Simulation summary

* claudetite I (As2O3): r2SCAN0 heat of formation -1.26 eV atom⁻¹ [experiment: formation enthalpy -655.88 kJ/mol (claudetite, 298 K)]
* γ-CuI (F-43m): revPBE+D3 K0 48 GPa [experiment: bulk modulus 35.5 GPa]